According to r2SCAN meta-GGA, tetragonal MgHfMn2 (space group P4/mmm, tetragonal) (remark: the magnetic order is undecided) has a maximum local magnetic moment of 3.85 μB, a spontaneous magnetization of 0.00 T, a magnitude of the spin polarization at the Fermi level of 0.00 % and a magnetic energy difference ΔE = E_other − EFM (lowest-energy other order) of -1 meV per magnetic atom.
At the r2SCAN meta-GGA level, monoclinic Ni6Ir (space group C2/c, monoclinic) shows a maximum local magnetic moment of 0.88 μB, a spontaneous magnetization of 0.78 T, a magnitude of the spin polarization at the Fermi level of 63 % and a magnetic energy difference ΔE = E_other − EFM (lowest-energy other order) of 34 meV per magnetic atom.
According to r2SCAN meta-GGA, orthorhombic Lu2FeRuC2 (space group Pmmm, orthorhombic) has a maximum local magnetic moment of 1.75 μB, a spontaneous magnetization of 0.00 T, a magnitude of the spin polarization at the Fermi level of 0.00 % and a magnetic energy difference ΔE = E_other − EFM (lowest-energy other order) of -107.4 meV per magnetic atom.
At the r2SCAN+rVV10 level, monoclinic La2NiSnS6 (space group P21/c, monoclinic) shows a maximum local magnetic moment of 1.34 μB, a spontaneous magnetization of 0.00 T and a magnetic energy difference ΔE = E_other − EFM (lowest-energy other order) of -129 meV per magnetic atom.
At the r2SCAN+rVV10 level, orthorhombic MoPt3P5 (space group Pca21, orthorhombic) (remark: the magnetic order is undecided) shows a maximum local magnetic moment of 0.37 μB, a spontaneous magnetization of 0.00 T, a magnitude of the spin polarization at the Fermi level of 0.00 % and a magnetic energy difference ΔE = E_other − EFM (lowest-energy other order) of -3 meV per magnetic atom.
According to r2SCAN+rVV10, monoclinic Co2Zr2TaN5 (space group Cm, monoclinic) has a maximum local magnetic moment of 1.94 μB, a spontaneous magnetization of 0.00 T and a magnetic energy difference ΔE = E_other − EFM (lowest-energy other order) of -48 meV per magnetic atom.
At the r2SCAN meta-GGA level, tetragonal CsCrAs (space group P4/nmm, tetragonal) shows a maximum local magnetic moment of 3.39 μB, a spontaneous magnetization of 0.00 T, a magnitude of the spin polarization at the Fermi level of 0.00 % and a magnetic energy difference ΔE = E_other − EFM (lowest-energy other order) of -5 meV per magnetic atom.
At the r2SCAN meta-GGA level, tetragonal Fe4Al9 (space group P4/mmm, tetragonal) shows a maximum local magnetic moment of 2.29 μB, a spontaneous magnetization of 0.00 T, a magnitude of the spin polarization at the Fermi level of 0.00 % and a magnetic energy difference ΔE = E_other − EFM (lowest-energy other order) of -61 meV per magnetic atom.